DFT results

At the r2SCAN+D3(BJ) level, bismuth monotelluride (space group Fm-3m) (-1.5% biaxial strain in the (001) plane) shows a density of states within about 0.2 eV of the Fermi level of 0.724 states/eV per atom, a mean Fermi velocity of 12.31 10⁵ m/s, an energy relative to the unstrained cell of 6.427 meV/atom and a mean in-plane stress, positive in tension of -2.143 GPa.
At the optPBE-vdW level, RbNiF6 (space group R-3m) shows a density of states within about 0.2 eV of the Fermi level of 0.922 states/eV per atom, a spin polarisation near the Fermi level of -88.60 % and a largest spin moment on one atom of 0.294 μB.
At the r²SCAN level, FePdNi6 (space group P4/mmm) shows a density of states within about 0.2 eV of the Fermi level of 0.906 states/eV per atom, a spin polarisation near the Fermi level of -70.07 %, a shear modulus (Hill average) of 91.29 GPa, a Young's modulus (Hill average) of 238.7 GPa, an elastic constant C11 of 340.0 GPa and an elastic constant C12 of 104.8 GPa.
At the LDA level, Ti4Ni3 (space group P6/mmm) shows a density of states within about 0.2 eV of the Fermi level of 0.943 states/eV per atom.